DFT results

Calculations on Pb3O2Se in I4/mmm, #139 with DFT (PBEsol) yield a mass density of 9.408 g/cc, an average distance from each atom to its closest neighbor of 2.520 Å, a cell length a of 3.981 Å, a c-axis lattice parameter of 16.31 Å and an avg. 1NN shell distance (Pb site) of 2.701 Å. With DFT (PBE), we obtain for NiSi in F-43m a mass density of 4.220 g/cc, an average distance from each atom to its closest neighbor of 2.230 Å, a cell length a of 5.150 Å and a shortest Ni–X distance (X any atom) of 2.230 Å. Experimentally, NiSi (B31 (MnP type), Pnma) has a density of 5.86 g/cm³. Calculations on Sr2ZrPbO6 in P4/mmm with DFT (PBEsol) yield a mass density of 6.489 g/cc, an average distance from each atom to its closest neighbor of 2.246 Å, a cell length a of 4.185 Å, a c-axis lattice parameter of 8.322 Å and an average of the 12 shortest interatomic distances from the Sr site of 2.954 Å. With DFT (PBE), we obtain for NiCoAl2 in R3m, #160 a mass density of 5.467 g/cc, an average distance from each atom to its closest neighbor of 2.465 Å, a cell length a of 2.724 Å, a c-axis lattice parameter of 24.33 Å and an average of the 12 shortest interatomic distances from the Co site of 2.604 Å. Calculations on SiO2 in Fd-3m, #227 (ε_[001] = +2.4%, uniaxial) with DFT (PBE) yield a mass density of 1.911 g/cc, an average distance from each atom to its closest neighbor of 1.619 Å, a shortest O–X distance (X in the first shell) of 1.619 Å, a distance from oxygen to the furthest atom in its first coordination sphere of 1.619 Å and an avg. transverse strain εT of -0.975 %. Experiment gives unstrained SiO2 (β-cristobalite, Fd-3m) a density of 2.2 g/cm³. With DFT (PBEsol), we obtain for HfCrCSi in R3m, #160 a mass density of 8.749 g/cc, an average distance from each atom to its closest neighbor of 2.183 Å, a cell length a of 3.081 Å, a c-axis lattice parameter of 18.74 Å and an average of the 3 shortest interatomic distances from the Hf site of 2.216 Å. With PBE+D3(BJ), we obtain for SnCl4 in C2/c, #15 a mass density of 3.144 g/cc, an average distance from each atom to its closest neighbor of 2.414 Å, a c-axis lattice parameter of 6.243 Å, a ∠(a, c) of the conventional cell of 90.11 deg and an average of the 6 shortest interatomic distances from the Sn site of 2.498 Å. Calculations on InSbSe3 in C2/m, #12 with r2SCAN+D3(BJ) yield a mass density of 6.025 g/cc, an average distance from each atom to its closest neighbor of 2.752 Å, a cell length a of 19.16 Å, a cell length b of 3.979 Å, a c-axis lattice parameter of 6.900 Å and a ∠(a, c) of the conventional cell of 96.97 deg. In experiments on InSbSe3 (α, orthorhombic), the density is 6.16 g/cm³.